Simulation summary

Task: estimate the r²SCAN+rVV10 with PBEsol's Born charges and ε∞ result for PbTiO<sub>3</sub> perovskite ((001) film at +3% biaxial strain, space group Pmc21, pseudocubic axes a ≤ b, single domain at 0 K and fixed strain) (remark: this method missed its lab check; functionals give different space groups; the cell is polar, so this may be a frozen ferroelectric's response).
Answer: effective dielectric constant perpendicular to the film plane over a ±1 MV/cm field range 90.9, P<sub>ind</sub> normal to the film (E = 1 MV/cm) 7.96 μC cm⁻² and electrostatic energy density stored at 1 MV/cm along the film normal 3.98 J/cm³

Task: estimate the r²SCAN+rVV10 result for HfO<sub>2</sub>:Sr (Pca2₁, 3.12% cation-site substitution, 1.56% of O sites vacant for charge balance) ((111) film, in-plane biaxial strain +3%, a single quasi-random Hf<sub>31</sub>SrO<sub>63</sub> configuration, best (lowest) unconstrained path found for reversing P in 32 f.u.).
Answer: volume per cation site at the transition state 34.37 Å^3 and calculated electronic band gap (at the transition state) 4.54 eV

Q: What does ωB97M-V//ωB97X-D3(BJ) give for the gas-phase dissociation Sn(hmds)2⁻ → Sn(hmds)⁻ + hmds (hmds: bis(trimethylsilyl)amido) (remark: not checked against measurements)?
A: The dissociation energy at 0 K is 3.51 eV.

Q: What does vdW-DF2 give for trisilylamine adsorbed on Ru(0001), with a full layer of H in fcc hollows (molecular adsorption, coverage 0.99 nm⁻²) (remark: not checked against measurements)?
A: The adsorption energy E<sub>ads</sub> (negative = exothermic) is -0.47 eV.

Q: What does HSE06 ΔSCF on r²SCAN+rVV10 geometries give for a Hf atom (in AlCl3HHfO2; bonded to O and 3 Cl, and to O of the surface) of the adsorbed product of the step Al-O-H* + HfCl4 → Al-O-HfCl3* + HCl (earlier: AlMe3 monomer binds at O-H and loses Me as CH4, then H2O replaces the grafted group's Me with OH, releasing CH4 (twice)) on α-cristobalite SiO<sub>2</sub>(101) slab with single (Q3) silanols at a coverage of 4.9 nm⁻² (surface coverage 0.61 nm⁻²) (remark: not checked against measurements; the product may have lower forms; less sure for a transition metal in a compound)?
A: The E<sub>B</sub>(Hf 4f7/2) − E<sub>B</sub>(Hf 4f7/2 of Hf bonded to 4 Cl in gas-phase HfCl<sub>4</sub>) is -1.37 eV.

Task: estimate the r²SCAN-D4//ωB97X-D3(BJ) result for the gas-phase ion-pair formation e⁻ + CoS2 → CoS⁺ + S⁻ + e⁻ (remark: not checked against measurements; a ground state's spin is unsure).
Answer: 0 K thermochemical threshold energy 9.08 eV

Q: What does r²SCAN+rVV10 give for the etch step (*Si)3Si(NH2) + HCl(g) → (*Si)2SiCl(NH2) + *SiH (HCl breaking the Si-Si back bond) on Si(111), with one H on each top Si atom (1.15 nm² cell)?
A: The Si-Cl distance at the transition state (a bond that the reaction forms) is 3.03 Å, the Si-H distance at the transition state (a bond that the reaction forms) is 1.71 Å, the chlorine–hydrogen separation in the transition state for the bond that breaks is 1.93 Å, the scissile Si–Si bond length in the transition-state geometry is 2.73 Å and the lower bound on the magnitude of the TS imaginary frequency is 483 1/cm.

Q: What does PW6B95-D3(BJ)//ωB97X-D3(BJ) give for the homogeneous gas-phase protolytic reaction between SiH<sub>2</sub>Cl<sub>2</sub> and HN(CH<sub>3</sub>)<sub>2</sub> producing SiHCl<sub>2</sub>N(CH<sub>3</sub>)<sub>2</sub> and H<sub>2</sub>?
A: The enthalpy of reaction at 298 K is -66.8 kJ mol⁻¹.

Task: estimate the harmonic transition-state theory on rev-vdW-DF2 result for the reaction Ni(CO)4* → Ni(CO)3* + CO* on Al/Ni-terminated NiAl(110) precovered with 4.3 C2H5 per nm² (supercell area of 0.94 nm²) (remark: this method missed its lab check on clean surfaces' barriers; the layer rearranges into a higher form than its reference, and a lower one may exist; may be too fast, as any rise to the separated fragments isn't counted).
Answer: log10 of the rate constant of the forward reaction in s⁻¹ at 200 °C 3.3, log10 of the rate constant of the forward reaction in s⁻¹ at 300 °C 4.5, log10 of the rate constant of the forward reaction in s⁻¹ at 400 °C 5.4 and common logarithm of the reaction probability per surface collision from the gas phase at 300 °C, layer blocking not included -9.5

Q: What does r²SCAN+rVV10 give for t-BaTiO<sub>3</sub>(001) (space group P4mm) between Co-terminated CoAl(001) electrodes in short circuit (16 cation planes thick, ending in TiO2 below and BaO above, CsCl-type CoAl strained to fit the film, abrupt single-domain model, polarized away from the top interface, planes counted from the interface that the polarization points away from) (remark: not checked against measurements)?
A: The Fermi-level density of states of cation layer 7 is 2.4e-06 per eV per cation, the Fermi-level density of states of cation layer 8 is 0.00013 per eV per cation, the Fermi-level density of states of cation layer 9 is 7.3e-06 per eV per cation, the Fermi-level density of states of cation layer 10 is 0.00095 per eV per cation, the Fermi-level density of states of cation layer 11 is 5.6e-05 per eV per cation and the Fermi-level density of states of cation layer 12 is 0.0074 per eV per cation.

Q: What does r²SCAN+rVV10 give for the 8-cation-layer free-standing (100) slab of NaCl-type MgO (Fm-3m) (2 adsorbed HCl per face in a 2×2 cell (35 Å²)) (remark: not checked against measurements; sensitive to the arrangement of H)?
A: The out-of-plane distance between metal-ion layers 7 and 8, numbered from the termination with the higher vacuum level is 2.147 Å.

Q: What does r²SCAN+rVV10 give for an isolated slab of 6 cation layers cleaved from bulk rutile SnO<sub>2</sub> (P42/mnm) along the (101) plane (1 O_ads (peroxide)/27 Å² on each face) (remark: not checked against measurements)?
A: The ⟨d<sub>M</sub>–O⟩ for surface μ_2-O is 1.97 Å, the mean Bader charge of 2-coordinate oxygen at the surface is -1.21 e, the ⟨d<sub>M</sub>–O⟩ for surface μ_3-O is 2.09 Å, the mean Bader charge of 3-coordinate oxygen at the surface is -1.27 e, the mean bond length of peroxide O bound to 1 cation (at the surface) is 2.01 Å and the mean Bader charge of peroxide O bound to 1 cation (at the surface) is -0.53 e.

Q: What does HSE06 hybrid DFT give for a Nb-on-Si substitution (NbSi) in zinc-blende Ge<sub>0.5</sub>Si<sub>0.5</sub> in No. 216 (remark: unreliable, as a larger cell changes the relaxation energy greatly)?
A: The average phonon energy ⟨ħω⟩ for electron trapping at a defect of charge 0 is 18 meV.

Q: What does LAK on r²SCAN geometries give for an In atom (with a share of the trapped electrons; neighbours O at 2.10, 2.25, 2.42 and 2.45 Å; nearest metal Ga at 2.66 Å; 3.48 Å from the defect) at interstitial H (charge -1; as a hydroxyl; nearest metals Ga at 2.4 Å, Zn at 2.5 Å, Zn at 2.9 Å, Zn at 2.9 Å and Ga at 3.1 Å) in non-crystalline InGaZnO<sub>4</sub> formed by cooling at 3 kelvin per picosecond (remark: such values missed their lab check, which had only other elements; a learned potential made the glass; metals trap two of the electrons, and in HSE06 such forms are almost never as stable as charge +1)?
A: The indium-115 quadrupolar coupling C_Q is -355 MHz and the electric-field-gradient (EFG) asymmetry η is 0.71.

Q: What does PBE0-D3(BJ) on r²SCAN+rVV10 geometries give for one H2O molecule in a-SiCN:H with 21 at.% H (modeled as Si<sub>46</sub>N<sub>32</sub>C<sub>26</sub>H<sub>28</sub>) (at one supercell's bottleneck, ringed by 9 Si, 4 C and 5 N atoms and centred 1.68 Å from the nearest atom of the empty host, with a closest H–N contact of 1.52 Å) (remark: not checked against measurements; the glass is a bond-switching model; for the intact gas, which may also react with the glass)?
A: The percolation barrier for permeation through the glass, measured from the free gas is 0.56 eV and the diffusion activation energy E<sub>D</sub> (maximum along the most favourable pathway through the glass, measured from the most stable site) is 1.25 eV.

Q: What does LAK on r²SCAN geometries give for an In atom (neighbours O at 2.09, 2.11, 2.24, 2.34 and 2.49 Å; nearest metal Zn at 2.94 Å; 1.93 Å from the defect) with the most spin in its sphere at an O vacancy (charge +1; the missing O was bonded to 1 In, 1 Ga and 1 Zn; nearest metals In at 1.9 Å, Zn at 2.2 Å, Ga at 2.8 Å, Zn at 3.1 Å and Zn at 3.3 Å) in a-In–Ga–Zn–O with cation ratio In:Ga:Zn = 1:1:4 (remark: not checked against measurements; a learned potential made the glass; it may ionize in a larger cell; the isotropic part lacks core polarization; this form is never the stable one in HSE06)?
A: The a<sub>iso</sub>(¹¹⁵In) is 4014 MHz, the principal value of A(¹¹⁵In) with the smallest magnitude is 3949 MHz, the middle eigenvalue of the In-115 hyperfine matrix (ordered by magnitude) is 3952 MHz and the ¹¹⁵In A-tensor principal value (largest by absolute value) is 4142 MHz.